CsLiGeF6 (P312), -3% biaxial strain in the (0001) plane by DFT (PBEsol) (remark: without LO-TO splitting) -> highest zone-center phonon frequency 596 cm⁻¹